Simulation summary

We ran r2SCAN meta-GGA on rhombohedral ScAlYLaO6 (R3) and found that its ρ is 4.709 g/cc, its ⟨dNN⟩ is 2.039 Å, its a is 5.355 Å, its lattice parameter c is 16.86 Å and its avg. NN distance at the Al site (6 neighbors) is 1.958 Å. When tetragonal NdAgO2 (I41/amd) is calculated with GGA-PBE, the ρ is 7.382 g/cc, the ⟨dNN⟩ is 2.381 Å, the a is 4.675 Å, the lattice parameter c is 11.70 Å and the avg. NN distance at the Ag site (4 neighbors) is 2.401 Å. We ran PBE+D3(BJ) on ZnSe (P4/nmm) and found that its ρ is 5.604 g/cc, its ⟨dNN⟩ is 2.514 Å, its a is 4.064 Å, its lattice parameter c is 5.180 Å and its shortest Zn nearest-neighbor distance is 2.514 Å. Experiment gives ZnSe (F-43m) a density of 5.26 g/cm³ (theoretical density). We ran r2SCAN meta-GGA on hexagonal Nb2CPb (P63/mmc) and found that its ρ is 10.16 g/cc, its ⟨dNN⟩ is 2.419 Å, its a is 3.307 Å, its lattice parameter c is 13.98 Å and its avg. NN distance at the Pb site (12 neighbors) is 3.183 Å. We ran r2SCAN+rVV10 on WPtTe4 (P2/m) and found that its ρ is 9.370 g/cc, its ⟨dNN⟩ is 2.703 Å, its a is 5.921 Å, its lattice constant b is 3.769 Å, its lattice parameter c is 7.069 Å and its β (conventional cell) is 92.54 deg. We ran GGA-PBE on MnNiCo2 (P4mm) and found that its ρ is 8.898 g/cc, its ⟨dNN⟩ is 2.464 Å, its a is 2.465 Å, its lattice parameter c is 14.22 Å and its avg. NN distance at the Ni site (8 neighbors) is 2.483 Å. When cubic In4As3P (P-43m) (+2.4% isotropic strain within the (001) plane) is calculated with GGA-PBE, the ρ is 5.042 g/cc, the ⟨dNN⟩ is 2.652 Å, the shortest As–neighbor distance in the first coordination shell is 2.691 Å, the longest As–neighbour distance in the first coordination sphere is 2.693 Å and the perpendicular strain ε⊥ along the (001) normal is -2.644 %. We ran PBE+D3(BJ) on tetragonal CuSnO2 (P4mm) and found that its ρ is 5.718 g/cc, its ⟨dNN⟩ is 2.028 Å, its a is 3.836 Å, its lattice parameter c is 4.228 Å and its avg. NN distance at the Cu site (4 neighbors) is 1.950 Å.